First-principles data

W2N [Pmmn] was studied in HSEsol, where its N(E) within ~0.2 eV of EF equals 0.250 states/eV per atom. orthorhombic Mo-Pt-Ni compound Mo₂PtNi [Pmmm] was studied in r²SCAN, where its mean atomic volume equals 14.1 Å³/atom. Within r²SCAN, tetragonal barium gold silicide (BaAuSi₃) [I4mm] is found to have a resistivity ρ at 300 K of 18.9 uOhm cm. monoclinic hafnium tin sulfide (Hf₂SnS₆) [C2/m] was studied in SevenNet-l3i5+D3(BJ) (machine-learned potential), where its incompressibility equals 43 GPa.